Computed values

NbVO5 (Pmn21, orthorhombic)
functional: MACE-MPA-0+D3(BJ) (machine-learned potential)
remark: doubtful: the cell and its end members may not have kept one structure
enthalpy of mixing ΔH_mix from the Pmmn end members V2O5 and Nb2O5: 12.69 meV atom⁻¹

Nb3VO10 (Pm, monoclinic)
functional: r²SCAN+D3(BJ)
remark: doubtful: the cell and its end members may not have kept one structure
enthalpy of mixing ΔH_mix from the Pmmn end members V2O5 and Nb2O5: 14.34 meV atom⁻¹

NbV3O10 (Pm)
functional: rVV10
remark: doubtful: the cell and its end members may not have kept one structure
enthalpy of mixing ΔH_mix from the Pmmn end members V2O5 and Nb2O5: 15.57 meV atom⁻¹